First-principles data

With r²SCAN, we obtain for tetragonal intermetallic MgFeRu₄Ga₂ in P4/mmm a bulk modulus K of 203 GPa. Calculations on monoclinic Rb₂Ag₂PaSe₄ (rubidium silver protactinium selenide) in C2/m with r2SCAN+rVV10 yield a magnetic moment per atom of 0.0 μ_B/atom. With r²SCAN, we obtain for Ba2EuReO6 in Fm-3m a 5d orbital population per Re atom (occupied states) of 4.1, a rhenium 5d band centre (filled states only, Fermi level at zero) of -5.83 eV, a 2p orbital population per O atom (occupied states) of 5.0 and an oxygen 2p band centre (filled states only, Fermi level at zero) of -4.60 eV. Calculations on orthorhombic CaAgF₃ (calcium silver fluoride) in Cmmm with r2SCAN shifted to the HSE06 gap yield a refractive index n (λ → ∞) of 1.54, a high-frequency dielectric constant of 2.37, a refractive index n (λ = 589 nm) of 1.55, a double refraction at long wavelengths of 0.052, an optical birefringence at 589 nm of 0.056 and a ν_d of 52. Calculations on orthorhombic Sc₃Al₂B₂ (scandium aluminum boride) in Cmmm with r²SCAN yield a B–B nearest-neighbor distance of 1.81 Å, a first-neighbor distance r(Al–B) of 2.45 Å, a first-neighbor distance r(Sc–B) of 2.49 Å and a first-neighbor distance r(Sc–Al) of 2.89 Å. Calculations on rhombohedral intermetallic Zr₆RhPt in R3̄ with r²SCAN yield an Im ε_inter at ħω = 0.5 eV of 123, an Im ε_inter at ħω = 0.75 eV of 67, an Im ε_inter at ħω = 1 eV of 45, an Im ε_inter at ħω = 1.25 eV of 39, an Im ε_inter at ħω = 1.5 eV of 36 and an Im ε_inter at ħω = 2 eV of 31. Calculations on monoclinic BaLaGaS₄ (barium lanthanum gallium sulfide) in P2₁/m with r2SCAN+rVV10 yield a m_e* of 0.69 m0. With r2SCAN+U, we obtain for monoclinic Bi₂ScCrO₆ (bismuth scandium chromium oxide) in P2₁/c a formation enthalpy of -2.2 eV per atom. With r²SCAN, we obtain for orthorhombic TeS in P2₁2₁2₁ an E_g (r2SCAN, no SOC) of 1.06 eV. With r²SCAN, we obtain for Fr2Ba2(CO3)3 in I213 a principal component of the electric field gradient at the francium site of -8.43 ×10²¹ V/m², an electric field gradient asymmetry η at the francium nucleus of 0.00, a principal component of the electric field gradient at the barium site of 9.25 ×10²¹ V/m², an electric field gradient asymmetry η at the barium nucleus of 0.00, a magnitude of the Ba quadrupole coupling constant of 52.8 MHz and a highest NQR transition frequency for Ba of 26.4 MHz. Calculations on orthorhombic Th₂Se₃ (thorium selenide) in Pnma with r2SCAN+rVV10 yield a N(E_F) including spin-orbit coupling of 0.46 per eV per atom. With r²SCAN, we obtain for tetragonal Hf₂Zr₂O (hafnium zirconium oxide) in P4/mmm a DOS(E_F) of 0.67 per eV per atom. With r²SCAN, we obtain for ZrPd6Pt2 in P42/mnm an ε′(633 nm) of -4.0 and an optical dielectric constant (imaginary part, 633 nm) of 23. Calculations on K3PaO4 in Cmmm with r²SCAN yield an energy spacing of the two uppermost valence bands of 0.48 eV. With r²SCAN, we obtain for hexagonal intermetallic Sc₆TcTl₂ in P6̄2m a CIELAB lightness L* of 71, a redness (a*) of 2, a color parameter b* of -4 and a chroma C* of 5. Calculations on Na2AgNiF6 in P21/c with r2SCAN+U shifted to the HSE06 gap yield a refractive index n (λ → ∞) of 1.76, a high-frequency dielectric constant of 3.08, a refractive index n (λ = 589 nm) of 2.37, a double refraction at long wavelengths of 0.304, an optical birefringence at 589 nm of 0.921 and a photon energy hν at the 1 per micron onset of direct absorption of 2.04 eV.